Calculated properties

r²SCAN run on structural model 2 of the Si(001)/SiO2 interface, Si dangling bond (backed by three Si, a centre of the Pb family) near the interface, 1.2 Å into the Si from interface 2, total charge 0, reaction: Si-H + H′2 → Si-H′ + HH′ (remark: one path at one site in one model; the same calculation in HSE06 missed its lab check) finished: transition-state energy relative to the isolated neutral passivated site and gas-phase H2 = 2.79 eV, final-state energy relative to the isolated neutral passivated site and gas-phase H2 = 0.29 eV
HSE06 run on dangling bond on an N atom bonded to two Si and one Ga, near Si3N4/polar-Al0.25Ga0.75N interfaces, 1.1 Å into the amorphous Si3N4 from interface 1, the metal face, (0001), of Al0.25Ga0.75N against Si3N4, total charge 0, reaction: N-H + H′2 → N-H′ + HH′ (remark: one path at one site in one model; an end point may not be fully relaxed; more than one step, with one saddle converged; not checked against measurements) finished: transition-state energy relative to the isolated neutral passivated site and gas-phase H2 = 3.63 eV
r2SCAN+rVV10 run on N-Ga3 dangling bond near the polar GaN/Si3N4 interfaces, 0.8 Å into the GaN from interface 2, the N face, (000-1), of GaN against Si3N4, total charge 0, reaction: N-H + H′2 → N-H′ + HH′ (remark: one path at one site in one model; an end point may not be fully relaxed; more than one step, with one saddle converged; not checked against measurements) finished: transition-state energy relative to the isolated neutral passivated site and gas-phase H2 = 1.03 eV
HISS run on near-interface trivalent silicon (two Si back bonds, one O back bond), HfO2 on Si(001), 0.6 Å into the Si from interface 2, the lower (001) face of Si against HfO2, total charge 0, reaction: Si-H + H′2 → Si-H′ + HH′ (remark: one path at one site in one model; the same calculation in HSE06 missed its lab check) finished: transition-state energy relative to the isolated neutral passivated site and gas-phase H2 = 2.33 eV